* ZrPt$_{3}$Si$_{4}$ (space group #6): PBEsol near-Fermi-level density of states (DOS, window half-width ≈ 0.2 eV) 0.513 states/eV per atom
* Mn$_{2}$P (space group #189): PBEsol formation enthalpy -0.6 eV/atom
* MgScGaO$_{4}$ (space group #160): PBE m$_{e}$* 0.42 m_e
* In$_{2}$AlAs$_{2}$Sb (space group #156): LDA mean atomic volume 27 Å^3/atom
* Ga$_{3}$AlN$_{2}$P$_{2}$ (space group #8), under uniaxial strain of -0.8% in the [010] direction: PBEsol mean atomic volume 15 Å^3/atom
* SbB$_{5}$N$_{6}$ (space group #8), in the unit cell of AlB$_{5}$N$_{6}$: LAK m$_{e}$* 1.09 m_e
* GaAlN2 (space group P3m1), +0.5% biaxial strain in the (0001) plane: PBEsol strain energy E$_{s}$ 0.746 meV atom⁻¹, average in-plane stress (tensile positive) 2.168 GPa
* CoMgV4O8 (space group F-43m), on the lattice of CoMgCr4O8: AM05 net magnetic moment μ 0.5 μB/atom
* TiPBr (space group #156), biaxial ε$_{∥}$ = -1%, (0001) plane: PBE+D3(BJ) strain energy E$_{s}$ 2.020 meV atom⁻¹, average in-plane stress (tensile positive) -1.389 GPa
* In$_{2}$Ga$_{3}$AlN$_{6}$ (space group #6): GFN1-xTB (tight binding) bulk elastic modulus 90 GPa
* Rb2Sn2O3 (space group R-3m), on the lattice of K2Sn2O3: SevenNet-0 (machine-learned potential) frequency of the lowest Γ-point optical mode (negative values denote imaginary frequencies) 42.59 cm⁻¹
* Zr2CSe (space group P63/mmc), on the lattice of Zr2CS: r²SCAN near-Fermi-level density of states (DOS, window half-width ≈ 0.2 eV) 0.178 states/eV per atom
* In$_{2}$Ga$_{2}$SbAs$_{3}$ (space group #6): MACE-MPA-0+D3(BJ) (machine-learned potential) Voigt–Reuss–Hill shear modulus 24.18 GPa, Young's modulus (Voigt–Reuss–Hill average) 63.55 GPa
* NiCuAl$_{2}$ (space group #44), under uniaxial strain of -0.5% in the [001] direction: PBEsol longest Ni bond length in the first coordination shell 2.780 Å
* PbZrO$_{2}$Se (space group #123): LDA m$_{e}$* 0.11 m_e
* zinc blende AlP (space group #216), biaxial ε$_{∥}$ = +0.5%, (110) plane: MACE-MPA-0 (machine-learned potential) mean atomic volume 21 Å^3/atom